First-principles data

At the PBE+D3 level, a substitutional As impurity at the S site (As(S)) in In2SeS [P-6m2, #187] (1-in-8 replacement) (remark: doubtful: the moment doesn't fit the electron count, so bands are partly filled on this k-mesh) shows a total magnetic moment per cell of 0.554 μB and a maximum site-projected spin moment of 0.144 μB.

At the PBEsol level, P substituting for O (site 3 of 3) in Ta2O5 [Cmmm] (20% P) shows a total magnetic moment per cell of 0.985 μB and a maximum site-projected spin moment of 0.305 μB.

According to r2SCAN+D3(BJ), N substituting for O in CsBe2BO3F2 [R32] (1 in 12) has a total magnetic moment per cell of 1 μB and a maximum site-projected spin moment of 0.425 μB.

At the PBE+D3 level, a substitutional In impurity at the Mg site (In(Mg)) in CaMg2Bi2 [P-3m1, #164] (1-in-12 replacement) (remark: doubtful) shows a total magnetic moment per cell of 0.000 μB and a maximum site-projected spin moment of 0.000 μB.

According to LDA, a neutral F vacancy defect (Vac(F)) (site 1 of 3) in cesium tetrafluorobromate [Immm, #71] (periodic cell with 24 atoms) has a total magnetic moment per cell of 1 μB and a maximum site-projected spin moment of 0.577 μB.

According to r2SCAN, a substitutional P impurity at the O site (P(O)) (site 3 of 8) in Y2TaNbO8 [P1, #1] (1-in-16 replacement) has a total magnetic moment per cell of 1 μB and a maximum site-projected spin moment of 0.229 μB.

According to PBE, a substitutional vanadium impurity at the Sn site (site 1 of 2) in Sn3GeO8 [Cmmm, #65] (1-in-6 replacement) has a total magnetic moment per cell of 1.001 μB and a maximum site-projected spin moment of 0.967 μB.

At the revPBE level, a neutral Si vacancy defect (Vac(Si)) (site 2 of 2) in GeSi5N8 [I-4, #82] (periodic cell with 28 atoms) shows a total magnetic moment per cell of 4 μB and a maximum site-projected spin moment of 0.540 μB.

At the HSE06 level, a neutral Ga vacancy defect (Vac(Ga)) in a sheet of gallium selenide (+2% in-plane biaxial strain, 36-atom supercell) (remark: doubtful) shows a total magnetic moment per cell of 1 μB.

According to PBEsol, a substitutional Fe impurity at the Ti site (Fe(Ti)) (site 1 of 2) in BST50 [R3m, #160] (1-in-6 replacement) has a total magnetic moment per cell of 2.001 μB and a maximum site-projected spin moment of 1.662 μB.

At the PBEsol level, a substitutional In impurity at the Ge site (In(Ge)) in Ge3Si3N8 [P-6, #174] (1-in-6 replacement) (remark: doubtful: the moment doesn't fit the electron count, so bands are partly filled on this k-mesh) shows a total magnetic moment per cell of 0.673 μB and a maximum site-projected spin moment of 0.104 μB.

At the PBE+U level, a substitutional Nb impurity at the Ti site (Nb(Ti)) in Ba2ZrTiO6 [Fm-3m, #225] (1-in-4 replacement) (remark: doubtful) shows a total magnetic moment per cell of 0.002 μB and a maximum site-projected spin moment of 0.000 μB.

At the PBE level, a neutral Ga vacancy defect (Vac(Ga)) (site 1 of 4) in InGa2N3 [P3m1, #156] (periodic cell with 36 atoms) (remark: doubtful) shows a total magnetic moment per cell of 2.999 μB.

According to mBJ, a substitutional F impurity at the O site (F(O)) (next to 1 Sn) in Pb2TiSnO6 [I4mm, #107] (with 16.7% fluorine) has a total magnetic moment per cell of 1 μB and a maximum site-projected spin moment of 0.382 μB.

At the SCAN level, a neutral Zr vacancy defect (Vac(Zr)) in ferroelectric orthorhombic zirconia (periodic cell with 24 atoms) shows a total magnetic moment per cell of 4 μB and a maximum site-projected spin moment of 0.780 μB.

According to PBEsol, a neutral Mg vacancy defect (Vac(Mg)) (site 2 of 4) in Mg6O5S [P2/m, #10] (periodic cell with 24 atoms) (remark: doubtful: the moment doesn't fit the electron count, so bands are partly filled on this k-mesh) has a total magnetic moment per cell of 0.875 μB and a maximum site-projected spin moment of 0.290 μB.